We ran HSE06 hybrid DFT on Sc2SSe2 [C2/m, #12] and found that its calculated energy band gap is 1.52 eV.